Calculated properties

Crystal; Method; Remark; Common logarithm of the rate constant of the back reaction in s⁻¹ per site, at 300 °C and unit coverages
the reaction MoOI4* → MoOI3* + I* on Mo(321); harmonic transition-state theory on rev-vdW-DF2; "this method missed its lab check on barriers; a pose with a barely broken bond is lower"; -4.6